1. ZrIr4Sn6 (space group I-42m), (001) surface, 14.4 Å film: SOGGA (remark: doubtful: it includes the strain energy of another functional's geometry) surface energy 1.26 J/m²
2. orthorhombic BaSrCdPBi(100) surface (space group #36), thickness t = 9.2 Å: DFT (r2SCAN) computed smallest direct gap 0.654 eV
3. Zn2SnGeO6 (space group R3): v2-sregTM hole mass (harmonic mean over directions) 2.638 m_e
4. rhombohedral Zn$_{2}$InAl$_{3}$O$_{8}$ (space group #166), neutral O vacancy (next to 3 Al and 1 Zn), periodic cell with 28 atoms: DD-PBE0 computed widest gap near the Fermi level 3.261 eV, computed gap between filled and empty levels 3.261 eV
5. monoclinic Ba$_{3}$Mg$_{2}$Al$_{7}$ (space group #12), Li-for-Mg substitution, substituted fraction x = 1/6: hybrid DFT (HSE06) density of states within about 0.4 eV of the Fermi level 0.376 states/eV per atom
6. orthorhombic CsKMg$_{2}$SbAs (space group #44): DFT (r2SCAN) bulk modulus 19 GPa
7. tetragonal ThRuSi$_{3}$(100) surface (space group #107), thickness t = 4.2 Å: DFT (PBEsol) density of states within about 0.2 eV of the Fermi level 0.673 states/eV per atom
8. Y2CuAl3 (space group Cm), (010) surface, 11.1 Å film: hybrid DFT (HSE06) work function 3.80 eV
9. Rh5Ge7 (space group I4mm), neutral Ge-on-Rh antisite (5-fold site), 36-atom cell, Ge-rich: PET-OMAD-S (machine-learned potential) defect formation energy 1.93 eV
10. SrPdAg4 (space group F-43m), La substituting for Sr, 1 in 4: mBEEF substitution energy -0.92 eV
11. cubic InNiGe (space group #216), neutral Ge antisite on the In site, relative to the pure elements, supercell of 24 atoms: BEEF-vdW (remark: doubtful: it includes the strain energy of another functional's geometry) defect formation energy -0.34 eV
12. orthorhombic Gd$_{2}$B$_{3}$C$_{2}$ (space group #65): hybrid DFT (HSE06) density of states within about 0.2 eV of the Fermi level 0.211 states/eV per atom, spin polarisation near the Fermi level 11.06 %, largest spin moment on one atom 7.057 μB
13. trigonal MgScGa (space group #157), neutral Sc vacancy, relative to the pure elements, supercell of 27 atoms: DFT-LDA (remark: doubtful: it includes the strain energy of another functional's geometry) defect formation energy 2.75 eV
14. cubic MgCu$_{2}$In (space group #225): DFT (PBEsol) lowest optical phonon at the zone centre (negative if imaginary) 104.3 cm⁻¹
15. HfNbPd, (100)-oriented film, approximately 8 Å thick, indexed in the ordered unit cell, with Ni on the outermost Pd sites: DFT (PBEsol) mean distance to the nearest neighbour 2.623 Å, height between the outermost atoms 6.606 Å, distance from a replaced site to the nearest atom of the rest of the film 2.558 Å
16. monoclinic Ag$_{2}$SiTe$_{3}$(010) surface (space group #14), thickness t = 3.6 Å: optB88-vdW computed band gap 1.52 eV